First-principles data

Crystal, Symmetry, Functional, Remark, Result
Ga5P3As2, Imm2, r²SCAN, -, hole conductivity effective mass (directional harmonic mean) 0.211 mₑ
Cr3PtN, Pm-3m, optB88-vdW, not the ground state; doubtful, calculated bandgap energy 0.0 eV
La2Ti2GeO9, C2/m, HSE06, -, frequency of the highest optical mode at Γ in the computed cell 903.9 cm⁻¹
LuBiO3, R-3, PET-OMat-S (machine-learned potential), -, mean κ_lat (T = 300 K) 2.939 W m⁻¹ K⁻¹; basal-plane (⊥ c) lattice thermal conductivity at T = 300 K 3.034 W m⁻¹ K⁻¹; κ_L along the c axis at 300 K 2.748 W m⁻¹ K⁻¹; orientation-averaged phonon thermal conductivity at 300 K for isotopically pure material 2.939 W m⁻¹ K⁻¹